Calculated properties

Fe4Mn in R-3m, rhombohedral, (0001) face, 12.1 Å thick by optPBE-vdW → density of states within about 0.2 eV of the Fermi level 1.196 states/eV per atom, spin polarisation near the Fermi level 23.03 %, largest spin moment on one atom 2.580 μB
Mn5NbV4 in P4/mmm, tetragonal, (110) face, 8.1 Å thick by r²SCAN (remark: doubtful) → work function 4.56 eV
HfMgNi4 in F-43m, cubic, neutral nickel on the magnesium site (Ni_{Mg}), 24 atoms/cell by mBEEF → density of states within about 0.4 eV of the Fermi level 0.718 states/eV per atom
Se5Y6Zn in C2/m, monoclinic by PET-MAD-S 1.6 (machine-learned potential) → volume 24.5 Å³/atom